Simulation summary

compound & symmetry & case & theory & remark & result \\
\hline
cubic YPo & Fm-3m & neutral vacancy on the Y sublattice, 32-atom supercell & r²SCAN & - & mean density of states in a window of roughly ±0.4 eV centred on EF 0.613 states/eV per atom \\
hexagonal RhY2Si3 & P63/mmc & Y-site Hf (next to 12 Si), 1 in every 8 substituted & GGA-PBEsol & - & mean density of states in a window of roughly ±0.4 eV centred on EF 0.300 states/eV per atom \\
W2TiMoSi4 & Pmm2 & In substituting for Si (next to 4 Mo, 6 Si and 2 W), 1 in 16 & GGA-PBEsol & - & mean density of states in a window of roughly ±0.4 eV centred on EF 0.533 states/eV per atom \\
beta-WSi2 & - & Si-site Sb, 1 in every 18 substituted & r²SCAN & - & lattice parameter a 4.624 Å; lattice constant c 6.684 Å; average distance from the dopant site to its 10 nearest neighbors 2.720 Å; volumetric strain based on volume per atom 3.029 % \\
monoclinic Ga2Ba4O & P21/m & - & MS-PBEl & - & mean density of states in a window of roughly ±0.4 eV centred on EF 0.740 states/eV per atom \\
In4TeS3 & Pm & - & r²SCAN & - & cell volume per atom 27.3 Å³/atom \\
Hf2VC3 & I4/mmm & (110) surface, 9.0 Å film & LDA & doubtful: it includes the strain energy of another functional's geometry & surface energy σ 1.65 J/m² \\
cubic WVNbTa(110) & F-43m & 4.5 Å slab & GGA-PBEsol & - & mean density of states in a window of roughly ±0.2 eV centred on EF 1.589 states/eV per atom \\
trigonal Ni4PdCo(11-20) & P3m1 & 7.6 Å slab & HSEsol & doubtful: the run may have ended in a false, metastable or unconverged electronic or spin state & magnetic moment 0.97 μB per atom \\
ScS & P63/mmc & W substituting for Sc, 1 in 16 & MACE-MPA-0 (machine-learned potential) & - & energy of substitution 4.30 eV \\
WRh2Co & - & (100) film, about 8 Å thick ({0001} on the underlying hexagonal axes), with Mo for the outermost Co & GAM & doubtful & WF 4.98 eV \\
monoclinic FeSeO3F & P21/c & - & SOGGA11-X & not the ground state & calculated maximum gap around the Fermi energy 5.734 eV; calculated E_gap (HOMO-LUMO) 5.734 eV; largest atomic spin magnetic moment 4.347 Bohr magnetons \\